First-principles data

At the DFT (r2SCAN) level, EuGa$_{2}$Al$_{2}$ [I4/mmm] shows a heat of formation of -0.49 eV atom⁻¹. According to DFT (r2SCAN), BaTa$_{8}$O$_{14}$ [Pbam] has a heat of formation of -2.84 eV atom⁻¹.